First-principles data

Calculations on a C atom (in C3H6O; bonded to O and 2 C, and to C of the surface) of reacted acetone (turned into C4H9O (with CH3 from the slab, on Si)) on amorphous SiO2 with 4.1 Si-CH3 per nm² (coverage 0.69 per nm²) with r²SCAN ΔSCF on r²SCAN+rVV10 geometries (remark: not checked against measurements; one small patch, and a learned potential made the glass; other products may be lower) yield a core-level C 1s binding-energy shift (relative to C bonded to O and 2 C in gaseous acetone) of -1.78 eV, an initial-state part of the C 1s shift (relative to C bonded to O and 2 C in gaseous acetone) of -0.44 eV and a final-state (screening) part of the C 1s shift (relative to C bonded to O and 2 C in gaseous acetone) of -1.34 eV.